CrTiSiC3 (P3m1) | r2SCAN | magnetic moment per atom: 0.33 μ_B/atom
L12 Fe3Pt (Pm-3m), +1.5% biaxial strain in the (111) plane | r2SCAN | magnetic moment per atom: 2.33 μ_B/atom; vs observed: unstrained Fe3Pt (Cu3Au (L1_2) type, ordered, Pm-3m): saturation moment per atom 2.2 μB (extrapolated to 0 K, magnetization)
Al3 Co4 Ge1 (P4/mmm, No. 123) | LDA | magnetic moment per atom: 0.01 μ_B/atom
Ga1 In1 Mo2 O6 (Pm, No. 6) | HSE12s | magnetic moment per atom: 0.40 μ_B/atom
Ga1 Mn1 Rh2 (Fm-3m, No. 225) | r2SCAN+rVV10 | magnetic moment per atom: 1.08 μ_B/atom
Al3 Co1 Ga2 Nb3 (P-62m, No. 189) | HSE06 | magnetic moment per atom: 0.16 μ_B/atom
L10 PtMn, +1.5% biaxial strain in the (110) plane | SCAN | magnetic moment per atom: 0.00 μ_B/atom
B2 Mn1 (P6_3/mmc, No. 194) | LDA | magnetic moment per atom: 0.20 μ_B/atom; vs observed: B2 Mn1 (P6/mmm): saturation moment per atom 0.19 μB (per Mn atom, corrected for Mn3B4 impurity)
Mn1 Tl12 (Im-3, No. 204) | HSE06 | magnetic moment per atom: 0.35 μ_B/atom
FeMn2CoAl2 (I4/mmm) | PBEsol+SOC | magnetic moment per atom: 1.38 μ_B/atom
Fe2 Rh1 Ta1 (I4/mmm, No. 139), on the lattice of CrFe2Rh | PBEsol | magnetic moment per atom: 0.33 μ_B/atom
Mo1 Pt2 S6 (C2/m, No. 12) | r2SCAN | magnetic moment per atom: 0.22 μ_B/atom
Ge1 O4 V1 (I-4, No. 82), -3% uniaxial strain along [001], other dimensions held | HISS | magnetic moment per atom: 0.17 μ_B/atom
NaRuF6 (R-3), -0.5% biaxial strain in the (0001) plane | LDA | magnetic moment per atom: 0.38 μ_B/atom
Al2 Fe7 (P-3m1, No. 164), +3.6% biaxial strain in the (0001) plane, other dimensions held | r2SCAN-L | magnetic moment per atom: 1.83 μ_B/atom
Au2 Ir2 Ni1 (R-3m, No. 166) | optPBE-vdW | magnetic moment per atom: 0.03 μ_B/atom
Mg1 Mn2 P2 (P-3m1, No. 164) | MVS | magnetic moment per atom: 0.93 μ_B/atom
Cd2 Fe3 Si1 (R-3m, No. 166) | mBEEF | magnetic moment per atom: 1.22 μ_B/atom
Ni2SiO4 spinel | Hartree-Fock | magnetic moment per atom: 0.57 μ_B/atom
Fe1 Hf2 Mn3 (R-3m, No. 166), +2% uniaxial strain along [0001], other dimensions held | PBEsol | magnetic moment per atom: 0.54 μ_B/atom
Br6 V1 Zr1 (P-31m, No. 162), at 4.5 GPa | r2SCAN+D3(BJ)-ATM | magnetic moment per atom: 0.00 μ_B/atom
Al1 Mn1 (P4/mmm, No. 123) | PBEsol | magnetic moment per atom: 0.92 μ_B/atom
CuAgSe4O10 (P-1) | PBEsol+U | magnetic moment per atom: 0.00 μ_B/atom
Co1 Mn2 Zn1 (P4mm, No. 99) | TPSS | magnetic moment per atom: 1.83 μ_B/atom
Mo1 S3 Te1 Ti1 (P3m1, No. 156) | revTPSS | magnetic moment per atom: 0.01 μ_B/atom
Ge3 Os1 Sm1 (I4mm, No. 107) | PBEsol | magnetic moment per atom: 1.12 μ_B/atom
cubic MnZrF6 (Fm-3m) | TPSS | magnetic moment per atom: 0.62 μ_B/atom
Au1 N1 Ni2 Zn1 (P4/mmm, No. 123), on the lattice of MgNi2AuN | HSE06 | magnetic moment per atom: 0.15 μ_B/atom
La2Mn2O3Te2 (I4/mmm), -1.6% biaxial strain in the (100) plane | LDA+U | magnetic moment per atom: 0.00 μ_B/atom
CoB (P63/mmc), on the lattice of PtB | HSE06 | magnetic moment per atom: 0.99 μ_B/atom
Al1 Co1 Ru1 (Cmcm, No. 63), +1.6% biaxial strain in the (001) plane | LDA | magnetic moment per atom: 0.64 μ_B/atom
Co1 Cu2 In2 (P3m1, No. 156), at 16 GPa | MVS | magnetic moment per atom: 0.23 μ_B/atom